Simulation summary

Calculations on a Si dangling-bond site backed by three N and substituted with As, near the interface of Si3N4 on the polar orientations of GaN (1.0 Å from the N-face GaN (000-1) interface (interface 2) into the amorphous Si3N4) with TASK (remark: one site in one model; one charge is only metastable; includes a wider rearrangement of the stack; the same calculation in HSE06 missed its lab check) yield a transition level above valence band of GaN (0/-2) of 3.14 eV and a transition level above valence band of GaN (-1/-2) of 3.17 eV.

Calculations on V_Ga near the Al2O3/GaN(0001) interface (Al2O3/GaN interface 1, gallium-polar (0001) orientation of the GaN, 3.4 Å into the GaN) with HISS (remark: one site in one model; the defect moves or rebonds away from this site; includes a wider rearrangement of the stack; the same calculation in HSE06 missed its lab check) yield a transition level above valence band of GaN (+4/+3) of 0.79 eV, a transition level above valence band of GaN (+3/+2) of 1.52 eV and a transition level above valence band of GaN (+2/-3) of 2.24 eV.

With TASK, we obtain for an N vacancy close to the SiO2/GaN interface for the two polar orientations of GaN (SiO2/GaN interface 2, nitrogen-polar (000-1) orientation of the GaN, 5.9 Å into the GaN) (remark: one site in one model; one charge is only metastable; the same calculation in HSE06 missed its lab check) a transition level above valence band of GaN (+2/+1) of -0.11 eV.

With HISS, we obtain for V_Ga near the HfO2/GaN(0001) interface (in GaN, 1.6 Å from interface 2 (GaN (000-1), N face, against HfO2), 4 N neighbours) (remark: one site in one model; includes a wider rearrangement of the stack; not converged with the cell's size; the same calculation in HSE06 missed its lab check) a transition level above valence band of GaN (+2/+1) of 1.74 eV, a transition level above valence band of GaN (+1/0) of 2.16 eV, a transition level above valence band of GaN (0/-1) of 2.76 eV and a transition level above valence band of GaN (-1/-3) of 2.97 eV.

Calculations on V_Ga close to the coherent Al0.5Ga0.5N/GaN(0001) heterointerface, Al0.5Ga0.5N strained to GaN (1.0-Å depth in GaN relative to interface 1, (0001) (Ga-polar) GaN face adjoining Al0.5Ga0.5N, bonded to 4 N atoms) with r2SCAN (remark: one site in one model; a metastable level in HSE06; a broken-symmetry spin state; the same calculation in HSE06 missed its lab check) yield a transition level above valence band of GaN (+1/0) of 0.01 eV.

Calculations on a near-interface V_Al in a pseudomorphic Al0.25Ga0.75N/GaN(0001) heterostructure (GaN (000-1) N-face against Al0.25Ga0.75N, interface 2, 6.1 Å into Al0.25Ga0.75N, site bonded to 4 N) with TASK (remark: one site in one model; the defect moves or rebonds away from this site; the same calculation in HSE06 missed its lab check) yield a transition level above valence band of GaN (+3/0) of 0.08 eV.